Calculated properties

At the HSE06 hybrid DFT level, Pt on the Ta site in Ta₂O₅ (No. 59) (25% Pt) (remark: doubtful: a hybrid seldom loses a moment, so this one has probably kept a false state from its start) shows a theoretical gap between filled and empty levels of 0.000 eV, a net spin moment of the cell of 0.000 μB and a largest spin moment on one atom of 0.001 μB.
At the r2SCAN+SOC level, a neutral Sn vacancy (7-fold site) in Rh₃Sn₇ (No. 229) (40-atom cell) shows a density of states within about 0.4 eV of the Fermi level of 0.352 states/eV per atom.
At the DFT (PBEsol) level, Ni₄Cu₃ (No. 139) (remark: without LO-TO splitting) shows a highest zone-center phonon of 291 cm-1.
At the HSE06 hybrid DFT level, a (100)-oriented SrPdAgSi₂ surface (No. 119) (6.5 Å film) shows a density of states within about 0.2 eV of the Fermi level of 0.430 states/eV per atom.
According to r2SCAN meta-GGA, a (110)-oriented MgZn₂Te₃ surface (No. 20) (11.8 Å film) has an electron affinity of 3.4 eV.
According to DFT (PBEsol), a neutral vanadium vacancy (next to 1 Co and 7 Mn) in V₂Mn₃CoSi₂ (No. 160) (32-atom cell, from the pure elements) has a formation energy of 3.4 eV.
At the DFT (PBEsol) level, neutral vanadium on the Ti site (6-fold site) in Ti₃VC₂ (No. 194) (48-atom cell) (remark: doubtful: the cells may differ in a second way, such as a distortion that only some of them made, so their differences needn't come from the stated change) shows a density of states within about 0.4 eV of the Fermi level of 0.721 states/eV per atom.
According to DFT (PBEsol), neutral Zn on the Sn site (4-fold site) in CaZn₂Sn₂ (No. 129) (30-atom cell) has a density of states within about 0.4 eV of the Fermi level of 0.254 states/eV per atom.
According to GW (G₀W₀@r2SCAN), MgP4 (P21/c) has a median energy of the optical transitions of 5.503 eV.
At the HISS level, a (010)-oriented MnFeB₂ surface (No. 38) (4.3 Å film) shows a density of states within about 0.2 eV of the Fermi level of 0.226 states/eV per atom, a spin polarisation near the Fermi level of 52.76 % and a largest spin moment on one atom of 3.891 μB.
According to r2SCAN meta-GGA, a (112̄0)-oriented Ir₃Co₄ surface (No. 166) (6.6 Å film) has a mean distance to the nearest neighbour of 2.419 Å, a distance between the film's outermost nuclei of 5.147 Å and a shortest distance between two atoms of 2.333 Å.
At the BLYP+D3 level, a neutral P vacancy (site 4 of 6) in In₈P₆AsSb (No. 6) (32-atom cell, from the pure elements) (remark: doubtful: it includes the strain energy of another functional's geometry) shows a formation energy of 2.4 eV.
At the rMS-RPBEl level, Cs₂KCr₃Te₆ (No. 12) shows a hole mass (harmonic mean over directions) of 0.402 m_e, a largest spin moment on one atom of 3.312 μB and an energy of mixing from CsCrTe2 and KCrTe2 in the R-3m structure of 6.778 meV/atom.
According to rVV10, neutral Ca on the Cu site (5-fold site) in CaCu₂P₂ (No. 129) (30-atom cell, from the pure elements) (remark: doubtful: it includes the strain energy of another functional's geometry) has a formation energy of 1.1 eV.
According to HSE06 hybrid DFT, a neutral Au vacancy (10-fold site) in MgAu₅Bi (No. 123) (28-atom cell, from the pure elements) (remark: doubtful: it includes the strain energy of another functional's geometry) has a formation energy of 0.7 eV.
According to DFT (PBEsol), a (110)-oriented TiMnRhGe surface (No. 216) (6.3 Å film) has a magnetic moment of 0.5 μB/atom.